Simulation summary

HCN(ads) → CH(ads) + N(ads) on the Rh(111) surface by r2SCAN+rVV10//rev-vdW-DF2 (remark: the same calculation in rev-vdW-DF2 missed its lab check; the slab's lower magnetic state isn't used) -> barrier height from the adsorbed reactant to the transition state 0.87 eV, transition-state energy relative to the gas-phase reactant -0.92 eV
C-doped polar orthorhombic ZrO<sub>2</sub> (Pca2₁) with C on 3.12% of cation sites, stress-free, one SQS (Zr<sub>31</sub>CO<sub>64</sub>), homogeneous switching, polar layers become spacers and spacers become polar by r2SCAN+rVV10 -> mean anion displacement between the two polarization states, relative to the cations 0.509 angstrom, average effective charge carried by an anion during switching -1.95 e
Zr(0001)/w-Al<sub>0.75</sub>Sc<sub>0.25</sub>N(0001)/Zr(0001) junction in short circuit, t = 8 cation layers, cation-ordered alloy (minority species in zigzag chains), Zr (hcp) strained to lattice-match the film, monodomain state by TASK on r2SCAN+rVV10 geometries (remark: the same calculation in HSE06 missed its lab check; an interface reacted) -> Φ<sub>n</sub> (P pointing away from the interface) 1.05 eV, electron barrier height for polarization directed toward the interface 2.11 eV, hole Schottky barrier height with polarization pointing away from the interface 3.82 eV, E<sub>F</sub> − E<sub>V</sub> at the interface that the polarisation points towards 2.76 eV
hydroxylated (101) face of α-cristobalite SiO<sub>2</sub> with 4.9 OH nm⁻² present as single silanols, band of the antisymmetric C-H stretch of CH3 bonded to C (the higher in wavenumber of 2 such; 2 modes per cell) at the reacting site after the step O-H* + Hf(MeCp)2Me(OMe) → O-Hf(MeCp)2(OMe)* + CH4, lateral cell size 1.6 nm² by r2SCAN+rVV10 (remark: not checked against measurements; the product may have lower forms) -> infrared band strength per cell for out-of-plane polarisation 1.4 km/mol
pristine W(110), ordered monolayer of the phosphonic acid C12H11O3P (R-PO(OH)2 → RPO3H* + ½ H2, R = biphenyl-4-yl), 3.54 × 10¹⁴ molecules/cm², 1 per cell by rev-vdW-DF2 (remark: this kind of calculation missed its lab check; such tilts were far too large) -> tilt angle of the tails relative to the surface normal 40 °
otherwise adsorbate-free GaN(11-20) surface, reaction NH2* → NH* + H* (decomposition of an adsorbed fragment; the group's H moves to a surface N atom that is three or more bonds from its site, and its N atom bonds to a surface Ga atom that is two bonds from its site) at two bonded surface atoms (Ga-NH2 and N-H), 1.14 nm² slab cell by ωB97M-V//r2SCAN+rVV10 (remark: r2SCAN+rVV10 missed its lab check on barriers) -> E<sub>act</sub> 1.94 eV, E<sub>a</sub>,rev 0.16 eV
Ir(CH<sub>2</sub>CCH<sub>2</sub>) adsorbed on Si-terminated IrSi(011) (axes b < a < c) by optB88-vdW//rev-vdW-DF2 (remark: the same calculation in rev-vdW-DF2 missed its lab check) -> formation energy relative to Ir(s), CH<sub>4</sub>(g) and H<sub>2</sub>(g) 3.44 eV
Co(CO)<sub>3</sub>···N<sub>2</sub>H<sub>4</sub> precursor complex on the gas-phase oxidative-addition pathway to Co(NH<sub>2</sub>)<sub>2</sub>(CO)<sub>3</sub>, 2S+1 = 2 by ωB97X-D3(BJ) -> breaking N–N bond length 1.43 angstrom, N–N Mayer bond order (breaking bond) 1.08, Co–N bond length (shorter bond formed by the reaction) 2.08 angstrom, Co-N Mayer index, shorter of the reaction's new bonds 0.36, Co–N bond length (longer bond formed by the reaction) 2.99 angstrom, cobalt–nitrogen Mayer bond order for the longer bond formed during the reaction 0.00